HCHO surface species on a CoSi2(111) slab with silicon termination by rev-vdW-DF2 -> zero-point energy change on adsorption 0.1 eV, net Bader charge on the adsorbate -1.29 e, work function change on adsorption (one adsorbate per 1.12 nm²) -0.33 eV, highest harmonic wavenumber of the adsorbate 3006 cm-1
CH3OH on the Co/Si-terminated (100) surface of CoSi by rev-vdW-DF2 -> zero-point energy change on adsorption 0.06 eV, net Bader charge on the adsorbate 0.03 e, work function change on adsorption (one adsorbate per 1.17 nm²) -0.59 eV, highest harmonic wavenumber of the adsorbate 3572 cm-1
Ti(CH3)2Cp2 adsorbed on Al-terminated Al3Ti(110) by rev-vdW-DF2 (remark: some starts fell apart, so it may be short-lived) -> zero-point energy change on adsorption 0.02 eV, net Bader charge on the adsorbate -0.08 e, work function change on adsorption (one adsorbate per 1.87 nm²) -0.55 eV, highest harmonic wavenumber of the adsorbate 3163 cm-1
cyclo[CH2CH2CH2CH2CH2](ads) on Ru(10-11) by rev-vdW-DF2 -> zero-point energy change on adsorption -0.06 eV, net Bader charge on the adsorbate 0.01 e, work function change on adsorption (one adsorbate per 0.93 nm²) -0.75 eV, highest harmonic wavenumber of the adsorbate 2999 cm-1